Simulation summary

Task: estimate the HSE06 + SOC result for hole carriers in Ba2NiPtO6 (P-3m1, No. 164).
Answer: Seebeck coefficient α for a doping density of 1e+18/cm³ at 900 K 812 μV K⁻¹, Seebeck coefficient α for a doping density of 1e+19/cm³ at 900 K 614 μV K⁻¹, Seebeck coefficient α for a doping density of 1e+20/cm³ at 900 K 415 μV K⁻¹ and Seebeck coefficient α for a doping density of 1e+21/cm³ at 900 K 215 μV K⁻¹